Calculated properties

| Crystal | System | Theory | Remark | Work function [eV] |
|---|---|---|---|---|
| TiSnTaS6 | sheet, +3.6% biaxial strain in its plane | LDA | doubtful | 6.21 |
| HgSiCSe | freestanding sheet, in-plane strain: +6%, biaxial | PBE | doubtful | 4.43 |
| TiHf2Se6 | freestanding sheet, in-plane uniaxial ε = -1%, ⊥ shortest lattice translation | PBEsol | - | 5.25 |
| MoReS4 | freestanding sheet, in-plane uniaxial ε = +1.6%, ⊥ shortest lattice translation | PBE | - | 4.37 |
| tantalum(IV) sulfide | freestanding sheet | PBE | - | 5.07 |
| TiMo2S3Se3 | freestanding sheet | PBEsol | doubtful | 4.93 |
| SnZrS2Se2 | freestanding sheet, in-plane strain: +2.4%, biaxial | PBE | - | 6.12 |
| molybdenum disulphide | freestanding sheet, same cell size and shape as TaS2 | PBEsol | - | 5.25 |